{"formula": "paraelectric barium aluminate", "case": "uniaxial [1-100] strain of -0.75%", "xc": "DFT-PBEsol", "remark": "without LO-TO splitting", "highest zone-center phonon frequency [cm-1]": 956}
{"formula": "As2In7Sb5", "sg": "R3m", "case": "uniaxial [11-20] strain of +0.75%", "xc": "PET-MAD-S 1.6 (machine-learned potential)", "remark": "without LO-TO splitting", "highest zone-center phonon frequency [cm-1]": 212}
{"formula": "Nb2C (diniobium carbide)", "sg": "P-3m1", "xc": "DFT (r2SCAN)", "remark": "without LO-TO splitting", "highest zone-center phonon frequency [cm-1]": 614}
{"formula": "L12 Pd3Ti", "case": "uniaxial [111] strain of -1.5%", "xc": "CHGNet 0.3.0 (machine-learned potential)", "energy relative to the unstrained cell [meV/atom]": 1.449, "uniaxial stress, positive in tension [GPa]": -2.067}
{"formula": "Sc2ZnGa", "sg": "P4/mmm", "xc": "rev-vdW-DF2", "density of states within about 0.2 eV of the Fermi level [states/eV per atom]": 0.707, "mean Fermi velocity [10⁵ m/s]": 3.349}
{"formula": "Al3InP2Sb2", "sg": "P3m1", "xc": "hybrid DFT (HSE06)", "volume [Å³/atom]": 26}
{"formula": "C6SiSn3", "sg": "R3m", "xc": "r2SCAN+rVV10", "volume [Å³/atom]": 13}
{"formula": "Cl5CrK2O", "sg": "Cm", "xc": "hybrid DFT (HSE06)", "lowest optical phonon at the zone centre (negative if imaginary) [cm⁻¹]": -30.55}
{"formula": "1T-HfSe2", "sg": "P-3m1", "xc": "rev-vdW-DF2", "volume [Å³/atom]": 25}
{"formula": "MnNiO6Pd", "sg": "P312", "xc": "HISS", "largest spin moment on one atom [μB]": 2.830}
{"formula": "AlBr2I", "sg": "P-1", "case": "external pressure of 6 GPa", "xc": "DFT (LDA)", "computed smallest direct gap [eV]": 2.422}
{"formula": "AgHfLi2NaS4", "sg": "P-42m", "xc": "r2SCAN+D3(BJ)", "highest zone-centre vibration of the computed cell [cm⁻¹]": 456.6, "energy of mixing from NaAg3HfS4 and NaLi3HfS4 in the P-43m structure [meV/atom]": -6.693}